Computed values

crystal	symmetry	method	result
HfNbFe2	P4/mmm	r²SCAN	nearest neighbours (Nb–Fe) 2.65 Å; nearest neighbours (Hf–Fe) 2.74 Å
monoclinic NaAgMg2Br6	C2/c, monoclinic	r2SCAN+rVV10	nearest neighbours (Mg–Br) 2.46 Å; nearest neighbours (Ag–Br) 2.80 Å; nearest neighbours (Na–Br) 2.89 Å
monoclinic ordered Rb0.5K0.5TlO	Cm, monoclinic	r²SCAN	nearest neighbours (Tl–O) 2.33 Å; nearest neighbours (K–O) 2.68 Å; nearest neighbours (Rb–O) 2.79 Å
tetragonal YScMn2Si2	P4mm, tetragonal	r²SCAN	nearest neighbours (Mn–Si) 2.52 Å; nearest neighbours (Sc–Si) 2.88 Å; nearest neighbours (Y–Si) 2.92 Å
SrLa2TeO7	P21/c	r²SCAN	nearest neighbours (Te–O) 1.91 Å; nearest neighbours (La–O) 2.33 Å; nearest neighbours (Sr–O) 2.53 Å
tetragonal FeScTeO6	P42nm, tetragonal	r2SCAN+U	nearest neighbours (Te–O) 1.93 Å; nearest neighbours (Fe–O) 2.03 Å; nearest neighbours (Sc–O) 2.08 Å
monoclinic Nd2W3O12	C2/c, monoclinic	r²SCAN	nearest neighbours (W–O) 1.75 Å; nearest neighbours (Nd–O) 2.39 Å
Mn6FeRu5	Immm	r²SCAN	nearest neighbours (Fe–Ru) 2.54 Å; nearest neighbours (Mn–Ru) 2.60 Å
tetragonal Y2MgAg5	I4/mmm, tetragonal	r²SCAN	nearest neighbours (Ag–Ag) 2.90 Å; nearest neighbours (Mg–Ag) 2.90 Å; nearest neighbours (Y–Ag) 3.04 Å
Na2CdGe2S6	Cc	r²SCAN	nearest neighbours (Ge–S) 2.16 Å; nearest neighbours (Cd–S) 2.53 Å; nearest neighbours (Na–S) 2.81 Å
monoclinic Cu2InSeS2	Cc, monoclinic	r²SCAN	nearest neighbours (Cu–S) 2.26 Å; nearest neighbours (Cu–Se) 2.39 Å; nearest neighbours (In–S) 2.48 Å
tetragonal Ba4Pu3O10	I4/mmm, tetragonal	r²SCAN	nearest neighbours (Pu–O) 2.19 Å; nearest neighbours (Ba–O) 2.54 Å
orthorhombic Y2FeCoSi4	Amm2, orthorhombic	r²SCAN	nearest neighbours (Co–Si) 2.20 Å; nearest neighbours (Fe–Si) 2.26 Å; nearest neighbours (Y–Si) 3.01 Å
tetragonal CuZn4Ga	I4/mcm, tetragonal	r²SCAN	nearest neighbours (Cu–Ga) 2.34 Å; nearest neighbours (Cu–Zn) 2.58 Å
orthorhombic ZnInCrS4	Imma, orthorhombic	r²SCAN	nearest neighbours (Zn–S) 2.33 Å; nearest neighbours (Cr–S) 2.43 Å; nearest neighbours (In–S) 2.57 Å
monoclinic Au3Sn2Sb	C2/c, monoclinic	r²SCAN	nearest neighbours (Au–Sb) 2.75 Å; nearest neighbours (Au–Sn) 2.78 Å